Computed values

A Mg atom occupying an In lattice site (Mg(In)) (site 5 of 7) in In7P6Sb in Cm, no. 8 (site fraction 1/21) was studied in SevenNet-0 (machine-learned potential), where its energy of substitution equals -0.50 eV.
A C atom occupying a N lattice site (C(N)) (next to 3 Hf and 3 Sc) in HfN3Sc2 in P-3m1, no. 164 (site fraction 1/12) was studied in r2SCAN, where its energy of substitution equals 2.00 eV.
N substituting for P (next to 4 Ga) in InGa3P4 in Amm2 (1 in 16) was studied in LDA (remark: doubtful: it includes the strain energy of another functional's geometry), where its energy of substitution equals 0.79 eV.
Within LDA, P substituting for Ge (next to 4 Si) in SnSiGe2 in P-4m2 (1 in 16) (remark: doubtful) is found to have an energy of substitution of 0.16 eV.